{"compound": "bare Mo(110)", "system": "surface Mo atom (bonded to H and 10 Mo; level with the adsorbate-free surface's top heavy atom) beside reacted Hf(MeCp)2Me(OMe) (rearranged), coverage 0.65 per nm²", "method": "PBEsol ΔSCF on r²SCAN+rVV10 geometries", "remark": "its lab check passed, but had no case like this; other products may be lower", "core-level Mo 3d5/2 binding energy (from the Fermi level, calibrated to one measured line) [eV]": 227.70, "core-level Mo 3d5/2 binding-energy shift (relative to the substrate's own line) [eV]": -0.19}
{"compound": "diamond-cubic Ge", "space_group": "Fd-3m", "system": "Ni on Ge's site, neutral, 1e20 defects/cm³, 300 K, relaxation-time approximation", "method": "r²SCAN + T-matrix and Boltzmann transport", "remark": "this method missed its lab check; rough, as its electronic state depends on the k-points", "phonon frequency (below which 50% of the heat is carried) [THz]": 2.4, "phonon mean free path (below which 50% of the heat is carried) [nm]": 66}
{"compound": "wurtzite AlN", "system": "Al vacancy paired with Ge at the Al position, charge +1, spin 3/2, about Cs symmetry, nucleus: Al with 4 N at 1.87 to 1.90 Å, 3.18 Å from the atom with the most spin, mean of 2 alike", "method": "HSE", "remark": "the isotropic part lacks core polarization", "isotropic ²⁷Al hyperfine coupling a [MHz]": -9.54, "axial ²⁷Al hyperfine coupling b (A∥ = a + 2b) [MHz]": 0.32}
{"compound": "1L-WSe₂", "system": "one impact of a neutral 15 eV Ar atom, incident along the normal, aimed at a point 0.1 Å from the highest atom, which is Se, on a line that passes 0.10 Å from Se at the top and 1.81 Å from W 1.7 Å below the top, slab at 0 K", "method": "r²SCAN molecular dynamics", "remark": "not checked against measurements; one trajectory, not a mean", "number of the slab's bonds left broken": 0.00}
{"compound": "fluorine at the site of an oxygen dangling bond backed by one Al near the a-Al₂O₃/ML WSe₂ interface", "system": "1.2 Å into the amorphous Al2O3 from interface 2", "method": "r²SCAN+rVV10", "remark": "one site in one model; the defect moves or rebonds away from this site; includes a wider rearrangement of the stack; not checked against measurements", "passivation reaction energy (negative if exothermic) exchanging atoms with F2 molecules and O2 molecules (Fermi level at mid-gap of monolayer WSe2) [eV]": -1.24}
{"compound": "amorphous Ga-Zn-O with Ga:Zn = 2:1", "system": "O atom (bonded to 1 Ga and 2 Zn at 1.85 to 1.99 Å), defect-free, quenched sample 8", "method": "r²SCAN with semicore states", "remark": "such values missed their lab check; a learned potential made the glass", "quadrupole coupling C_Q of ¹⁷O [MHz]": -3.35}
{"compound": "interstitial H near the interface of amorphous Al2O3 on monolayer MoS2", "system": "6.5 Å into the amorphous Al2O3 from interface 1, bonded to 1 O at charge +1, bonded to 2 Al at charge -1, Fermi level at the VBM of monolayer MoS2, against H2 molecules", "method": "r²SCAN+rVV10", "remark": "one site in one model; its depth differs with its charge; not checked against measurements", "formation energy (charge -1) [eV]": 2.22}
{"compound": "an O vacancy with added F near the interface of GeO2 on Ge(001)", "system": "0.4 Å into the amorphous GeO2 from interface 1", "method": "TASK", "remark": "one site in one model; shallow levels aren't counted", "stable charge with the Fermi level at the VBM of Ge [e]": 1, "stable charge with the Fermi level at the CBM of Ge [e]": -1}
{"compound": "corundum (Al₂O₃)", "system": "Ru interstitial, charge -1, spin 1/2, about C1 symmetry", "method": "DD-PBE0 on HSE06 geometries", "remark": "this charge is never the stable one", "net spin on all the Al atoms [electrons]": 0.05, "net spin on all the O atoms [electrons]": 0.22, "net spin on all the Ru atoms [electrons]": 0.73}
{"compound": "amorphous mixed oxide of indium, gallium and zinc in the atomic proportions 2:3:1", "system": "O atom (bonded to 3 Ga at 1.86 to 1.99 Å), defect-free, quenched sample 4", "method": "r²SCAN with semicore states", "remark": "such values missed their lab check; a learned potential made the glass", "quadrupole coupling C_Q of ¹⁷O [MHz]": 3.79}
{"compound": "amorphous mixed oxide of indium, gallium and zinc in the atomic proportions 2:1:3", "system": "In atom (with a share of the trapped electrons; neighbours O at 2.16, 2.17, 2.25, 2.26 and 2.61 Å; nearest metal Zn at 2.62 Å; 2.06 Å from the defect) at an O vacancy (charge 0; the missing O was bonded to 2 In and 1 Zn; nearest metals Zn at 1.3 Å, In at 2.1 Å, In at 2.2 Å, Ga at 2.9 Å and Ga at 3.0 Å)", "method": "r²SCAN", "remark": "such values missed their lab check, which had only other elements; a learned potential made the glass", "quadrupole coupling C_Q of ¹¹⁵In [MHz]": 261, "field-gradient asymmetry η": 0.70}
{"compound": "AlAs", "space_group": "No. 216", "system": "As on Al's site at the Al core of the perfect 60° dislocation, Burgers vector 1/2⟨110⟩, line along ⟨110⟩, glide plane (111), core structure: glide set, with a 5/7 ring and a single period, one defect per 16.1 Å of line", "method": "r²SCAN", "remark": "this method missed its lab check in Si", "binding energy to the dislocation (positive if they attract, Fermi level at mid-gap, charge 0 at the core and +1 in the bulk) [eV]": 3.04, "binding energy to the dislocation (positive if they attract, charge 0) [eV]": 3.00}